Q: What does DFT-HSE06 give for V_P^{0} (site 3 of 4) in InAl3P4 [R3m] (supercell size: 32 atoms)?
A: The calculated maximum gap around the Fermi energy is 0.435 eV and the calculated gap between the highest occupied and lowest unoccupied levels is 0.000 eV.